Computed values

With r2SCAN+rVV10, we obtain for amorphous Zr51Si32Hf17 oxide (remark: a learned potential made the glass) a mass density ρ<sub>m</sub> of 5.045 g cm⁻³, a Young's modulus of 101 GPa, a mean number of nearest neighbours around a cation of 5.52, a bond length (mean) of 2.007 angstrom and a formation energy per atom of -3.41 eV/atom.